First-principles data

| compound | space group | method | total-energy difference E − E_P63mc [meV atom⁻¹] |
|---|---|---|---|
| BaO | F-43m | r²SCAN | -3.14 |
| SiC | P4₂/mnm | SevenNet-l3i5 (machine-learned potential) | 44.44 |
| PdBaO₃ | P6₃/mmc | vdW-DF-C09 | 2.93 |